- LaRhP in P63/mmc: TM (remark: doubtful: the average over energy may be far from the value at the Fermi level itself, and can even change the other way) density of states N(E) averaged over approximately EF ± 0.2 eV 0.874 states/eV per atom
- rhombohedral lithium calcium antimonide (Li₄CaSb₂) in R3̄m, No. 166: r²SCANh computed min. direct gap 2.423 eV
- rhombohedral Cd₄MgSTe₄ in R3m, No. 160: DFT (PBEsol) mh* (harmonic average over directions) 0.193 m_0
- tetragonal intermetallic HfCuGa₅ in P4/mmm, No. 123: vdW-DF3-opt1 density of states N(E) averaged over approximately EF ± 0.2 eV 0.337 states/eV per atom
- LiYAg2P2 in P-3m1: hybrid DFT (HSE06) theoretical density 5.897 g/cm3, mean nearest-neighbour (NN) spacing 2.629 Å, length of lattice vector a 4.225 Å, c-axis length 6.803 Å, Y-site bond length averaged over the 6 nearest neighbours 2.909 Å
- Cu2AlGaS4 in I-4: WC volume per atom 19 A^3/atom
- monoclinic NaTlTeSe₄ in Cm, No. 8: DFT (r2SCAN) Na-site bond length averaged over the 10 nearest neighbours 3.467 Å
- LaNiPdAs2 in I-4m2, +1.5% biaxial strain in the (110) plane: hybrid DFT (HSE06) computed energy gap 0.0 eV